{"formula": "amorphous In-Zn oxide (In:Zn = 1:1)", "case": "O atom (bonded to 4 Zn; 3.41 Å from the defect) at interstitial H (charge -1; as a hydroxyl; nearest metals Zn at 2.4 Å, Zn at 2.5 Å, Zn at 2.6 Å, Zn at 2.8 Å and In at 3.3 Å)", "xc": "HSE06 on r2SCAN geometries", "remark": "such values missed their lab check; a learned potential made the glass; it may ionize in a larger cell; metals trap two of the electrons, and in HSE06 such forms are almost never as stable as charge +1", "quadrupole coupling C_Q of ¹⁷O [MHz]": 2.11}
{"formula": "amorphous In-Ga-Zn oxide (In:Ga:Zn = 2:3:1)", "case": "O atom (bonded to 3 Ga; to 2 Ga and 1 Zn without the defect; 3.79 Å from the defect) at an O vacancy holding two H (charge 0; as two H on metals; the missing O was bonded to 1 In and 2 Ga; nearest metals In at 1.9 Å, Ga at 2.0 Å, Ga at 2.5 Å, Ga at 3.2 Å and Ga at 3.6 Å)", "xc": "DFT (r2SCAN)", "remark": "not checked against measurements; a learned potential made the glass; includes a lasting rearrangement of the glass; with the core hole its sign may differ", "initial-state O 1s binding-energy shift (relative to its element's mean in the defect-free film) [eV]": -0.10, "initial-state O 1s binding-energy shift (relative to the same atom without the defect) [eV]": 0.46}
{"formula": "clean Si(001)-2×1", "case": "band of the twist of GeH2 bonded to two Ge (one mode per cell) at the reacting site after the step Ge2H6(g) → Ge2H5* + H* (at the two atoms of one dimer (bare Ge and bare Ge)), 2.4 nm² cell", "xc": "rev-vdW-DF2", "remark": "the product may have lower forms", "harmonic wavenumber [cm-1]": 585}
{"formula": "rhombohedral Ga1 In1 O4 Zn1", "sg": "R3m", "case": "Ag substitutional on Zn (Ag_Zn), ordered model, charge +1, no free-carrier scattering, 1e20 defects/cm³, averaged over directions", "xc": "HSE06 (partly with r2SCAN force constants) + T-matrix and Boltzmann transport", "remark": "the same calculation in r2SCAN missed its lab check on dopants that give free carriers; the defect's scattering is probably a little low; the real, disordered material conducts heat much less well", "lattice thermal conductivity at 300 K (with only the defect's force-constant change) [W/(m K)]": 19.2}
{"formula": "Co atom inserted into amorphous ZrO2", "case": "charge +2, mean over cells", "xc": "PBEsol on r2SCAN geometries", "remark": "not checked against measurements; a learned potential made the glass; an electronic state is unsure; a lower path may be missing", "barrier to migrate 10 Å from its lowest site [eV]": 2.39}
{"formula": "monoclinic HfO2", "sg": "P2_1/c", "case": "W–S defect pair (W_Hf–S_O), charge +1, spin 1/2, on the O site with 4 Hf at a mean 2.20 Å, about C1 symmetry, nucleus: S with 1 W at 2.27 Å and 3 Hf at 2.44 to 2.50 Å, part of the defect, 2.27 Å from the atom with the most spin", "xc": "r2SCAN on HSE06 geometries", "remark": "the isotropic part lacks core polarization", "isotropic ³³S hyperfine coupling a [MHz]": -6.30, "axial ³³S hyperfine coupling b (A∥ = a + 2b) [MHz]": 2.77}
{"formula": "(100)-(2×1) Si0.5Ge0.5 with one F on each dimer atom", "case": "etch step F2(g) → F (on a further Ge) + F (on its neighbour Si and the site's own Ge), with the surface's Si-Ge (the named bond) parted (the first reaction of F2 near the Ge-Si back bond of (*Si)2(*SiF)GeF), near the site: one Si atom starts bonded to Si at 2.35, Ge at 2.39, Ge at 2.40, Ge at 2.40 Å, 1.22 nm² cell", "xc": "transition-state theory on r2SCAN+rVV10", "remark": "this method missed its lab check on barriers; another bond may react more easily; one random arrangement of the alloy", "log10 of the rate of crossing the barrier in s⁻¹ (from the gas at 1 Torr, per free site, 600 °C)": 4.4}
{"formula": "beta-Si3N4", "sg": "P6_3/m", "case": "vacancy–Ti defect pair (Va_N–Ti_Si), on the N site with 3 Si neighbours at a mean 1.73 Å, net spin 0 μB at charge -1 and 1 μB at charge -2, in a metastable form at charge -2", "xc": "DD-r2SCAN", "mass-weighted displacement ΔQ between the charge states (-1/-2) [amu^½ Å]": 1.02, "largest displacement of an atom between the charge states (-1/-2) [Å]": 0.10}